DFT results

tetragonal Zr-Ni-Zn compound Zr₄NiZn₃(110) (space group P4/mmm, tetragonal) (t_film = 4.6 Å) was studied in HISS, where its near-Fermi-level density of states (DOS, window half-width ≈ 0.2 eV) equals 0.600 states/eV per atom.
Within r2SCAN meta-GGA, L12 Ni₃Al(311) (t_film = 6.4 Å) is found to have a near-Fermi-level density of states (DOS, window half-width ≈ 0.2 eV) of 0.737 states/eV per atom, a spin polarisation near the Fermi level of -48.94 % and a maximum site-projected spin moment of 0.570 μ_B.
rhombohedral Ca-La compound Ca₃La₂(11-20) (space group R-3m, rhombohedral) (t_film = 7.5 Å) was studied in HISS, where its near-Fermi-level density of states (DOS, window half-width ≈ 0.2 eV) equals 1.007 states/eV per atom.
The (11-20) facet of rhombohedral vanadium aluminum nitride (V₂AlN) (space group R-3m, rhombohedral) (t_film = 8.6 Å) was studied in DFT (PBEsol), where its near-Fermi-level density of states (DOS, window half-width ≈ 0.2 eV) equals 0.861 states/eV per atom.